Cr2GeO6 in P42/mnm, neutral Ge vacancy, Ge-rich by r2SCAN => formation energy E<sub>f</sub> 7.2 eV
β-BiFeO3 in Pnma, neutral Fe vacancy, Fe-rich by r²SCAN+U => formation energy E<sub>f</sub> 5.8 eV
U<sub>3</sub>Zr<sub>5</sub>N<sub>8</sub> in R-3m, rhombohedral, neutral N vacancy defect (VN), N-rich conditions by r2SCAN => formation energy E<sub>f</sub> 4.2 eV
ScRuZn2 in Fm-3m, neutral Sc vacancy, Sc-rich by r2SCAN => formation energy E<sub>f</sub> -0.7 eV
SrZnO<sub>2</sub> in Pnma, orthorhombic, neutral Zn vacancy defect (VZn), Zn-rich conditions by r²SCAN+rVV10 => formation energy E<sub>f</sub> 5.3 eV
Tm2RuCd2 in I4/mmm, neutral Tm vacancy, Tm-rich by r2SCAN => formation energy E<sub>f</sub> 3.0 eV
Mg<sub>3</sub>MnTe<sub>4</sub> in P-4m2, tetragonal, neutral Mn vacancy defect (VMn), Mn-rich conditions by r²SCAN+rVV10 => formation energy E<sub>f</sub> 3.1 eV
LaCuTeSe in P21/c, neutral Cu vacancy, Cu-rich by r²SCAN+rVV10 => formation energy E<sub>f</sub> 0.2 eV
KSnAs in P6<sub>3</sub>mc, hexagonal, neutral Sn vacancy defect (VSn), Sn-rich conditions by r²SCAN+rVV10 => formation energy E<sub>f</sub> 2.5 eV
C2H4B2O2 in C2/c, neutral B vacancy, B-rich by r²SCAN+rVV10 => formation energy E<sub>f</sub> 1.1 eV
magnesiochromite (MgCr<sub>2</sub>O<sub>4</sub>), neutral Cr vacancy defect (VCr), Cr-rich conditions by r2SCAN => formation energy E<sub>f</sub> 6.5 eV
orthorhombic Cu<sub>2</sub>ZnSiSe<sub>4</sub>, neutral Cu vacancy defect (VCu), Cu-rich conditions by PBEsol => formation energy E<sub>f</sub> 0.0 eV
CoPt<sub>3</sub> in Pm-3m, cubic, neutral Co vacancy defect (VCo), Co-rich conditions by r2SCAN => formation energy E<sub>f</sub> 1.0 eV
BaNi<sub>2</sub>(AsO<sub>4</sub>)<sub>2</sub> in R-3, rhombohedral, neutral O vacancy defect (VO), O-rich conditions by r2SCAN => formation energy E<sub>f</sub> 2.4 eV
CaTiO<sub>3</sub> in R-3, rhombohedral, neutral O vacancy defect (VO), O-rich conditions by r²SCAN+U => formation energy E<sub>f</sub> 6.3 eV
Cu2BeSiTe4 in I-42m, neutral Te vacancy, Te-rich by r²SCAN+rVV10 => formation energy E<sub>f</sub> 2.5 eV